Calculations on Hf2Ti3Mn [R-3m] with AM05 yield an enthalpy of formation of -0.1 eV/atom. Calculations on Na2MoOF5 [I4mm] with r2SCAN yield an enthalpy of formation of -2.7 eV/atom. With r2SCAN, we obtain for AsP3 [P-3m1] (remark: doubtful: it includes the strain energy of another functional's geometry) an enthalpy of formation of 0.0 eV/atom. With PBEsol, we obtain for ScIr2Ga4 [R-3m] an enthalpy of formation of -0.6 eV/atom. Calculations on Y4RuNi3 [P4/mmm] with PET-OMat-S (machine-learned potential) yield an enthalpy of formation of -0.4 eV/atom. Calculations on ordered Hg0.8Zn0.2Se0.4Te0.6 [R3m] with SG4 yield an enthalpy of formation of -0.2 eV/atom. With PET-OMat-S+D3(BJ) (machine-learned potential), we obtain for ordered In0.5Ga0.5As0.75Sb0.25 [Amm2] an enthalpy of formation of -0.2 eV/atom. Calculations on ZrV2S3Se3 [P3m1] with rVV10 yield an enthalpy of formation of -1.0 eV/atom. With PET-OMAD-S (machine-learned potential), we obtain for ordered Sc0.4In0.2Al0.4N [R3m] an enthalpy of formation of -1.3 eV/atom. Calculations on Mg2ZnIn [Cmmm] with PET-OMat-S (machine-learned potential) yield an enthalpy of formation of -0.1 eV/atom. Calculations on Ti2HgBr4 [C2/m] with LDA yield an enthalpy of formation of -1.3 eV/atom. With r2SCAN, we obtain for Zr6Ti4AgPd [I4/mmm] an enthalpy of formation of -0.1 eV/atom. Calculations on TiSn3S6Te2 [P3m1] with HSE06+D3(BJ) yield an enthalpy of formation of -0.7 eV/atom. Calculations on MnZnGe [P4/nmm] with PBEsol (remark: not the ground state) yield an enthalpy of formation of -0.1 eV/atom. With r2SCAN, we obtain for CdZn3O4 [P-43m] an enthalpy of formation of -1.5 eV/atom. Calculations on ordered In0.5Al0.5P0.25Sb0.75 [R3m] with optB86b-vdW (remark: doubtful: it includes the strain energy of another functional's geometry) yield an enthalpy of formation of -0.1 eV/atom. With HSE06, we obtain for ordered Ga0.4Al0.6As0.6Sb0.4 [Imm2] an enthalpy of formation of -0.4 eV/atom. With SevenNet-l3i5 (machine-learned potential), we obtain for Cu2CdGeSe2Te2 [C2] an enthalpy of formation of -0.3 eV/atom. With PET-OMat-S (machine-learned potential), we obtain for Au6LiAg [Cmmm] an enthalpy of formation of -0.2 eV/atom. Calculations on ordered Sn0.5Si0.5HfO4 [Cmmm] with PBEsol yield an enthalpy of formation of -2.8 eV/atom. Calculations on ordered CsAuTe2.5Se0.5 [C2] with PBEsol yield an enthalpy of formation of -0.4 eV/atom. With PBEsol, we obtain for SnGeHfO6 [P312] an enthalpy of formation of -2.2 eV/atom. Calculations on ZrNb2ReS8 [P3m1] with rVV10 yield an enthalpy of formation of -1.0 eV/atom. Calculations on CoIrAg [I4mm] with r2SCAN yield an enthalpy of formation of 0.3 eV/atom. With r2SCAN, we obtain for Li2TlAsI6 [R-3] an enthalpy of formation of -0.9 eV/atom. Calculations on CdZr2Al [P4/mmm] with PBEsol yield an enthalpy of formation of -0.3 eV/atom. With BLYP, we obtain for TiPtAl5 [P4/mmm] (remark: doubtful: it includes the strain energy of another functional's geometry) an enthalpy of formation of -0.6 eV/atom. Calculations on MgLaCu2Al [I-4m2] with r2SCAN yield an enthalpy of formation of -0.2 eV/atom. Calculations on Zr3Rh6Fe2Co [C2/m] with PET-OMat-S (machine-learned potential) (remark: not the ground state) yield an enthalpy of formation of -0.5 eV/atom. Calculations on ScZnAsO [R-3m] with MACE-MPA-0 (machine-learned potential) yield an enthalpy of formation of -1.7 eV/atom. With PBEsol, we obtain for ordered ZrAs0.5P0.5 [R3m] an enthalpy of formation of -1.4 eV/atom. Calculations on HfPt2Ga [P63/mmc] with optB88-vdW yield an enthalpy of formation of -1.0 eV/atom.